a-HfO2 (6.7 OH/nm²), C atom (in C8H24N4Ta; bonded to 3 H and N; one of 8 alike) of the adsorbed product of the step O-H* + Ta(NMe2)5 → O-Ta(NMe2)4* + HNMe2, coverage 0.84 per nm² by r2SCAN on r2SCAN+rVV10 geometries (remark: one small patch, and a learned potential made the glass; the product may have lower forms) → Bader charge of C (ground state) 0.43 e, Bader charge of C (with the core hole, counting its charge) -0.76 e, adsorbate's gain of Bader electrons with the core hole (which overstates the charge transfer) 0.16, range of the initial-state C 1s shifts over the like atoms (highest less lowest) 0.46 eV